- cubic FeCo(110) deposited on cubic barium magnesium tungstate (110): r²SCAN+rVV10 minimum distance across the interface d_min 1.87 Å, interface dipole 1.61 eV
- fcc aluminum(100) deposited on tetragonal BaHfN2(001): r²SCAN+rVV10 minimum distance across the interface d_min 1.82 Å, interface dipole 2.32 eV
- fcc aluminum(100) deposited on monoclinic SrGa4O7(110): r²SCAN+rVV10 minimum distance across the interface d_min 1.76 Å, interface dipole 0.941 eV
- cubic lutetium monosulfide (100) deposited on cubic barium selenide (100): r²SCAN+rVV10 minimum distance across the interface d_min 3.10 Å, interface dipole 0.275 eV
- cubic iridium(110) deposited on rhombohedral cadmium chloride (0001): r²SCAN+rVV10 minimum distance across the interface d_min 2.58 Å, interface dipole 0.913 eV
- fcc gold(111) deposited on rhombohedral sodium nitrate (10-14), lattice match 2: r²SCAN+rVV10 minimum distance across the interface d_min 2.70 Å, interface dipole 0.513 eV
- P21/m TaSe3(10-1) on P42/nmc HfO2(101): r²SCAN+rVV10 minimum distance across the interface d_min 3.15 Å, interface dipole -0.460 eV
- Fm-3m Cu(100) on C2/c Ba2ZnO3(001): r²SCAN+rVV10 minimum distance across the interface d_min 1.92 Å, interface dipole 2.25 eV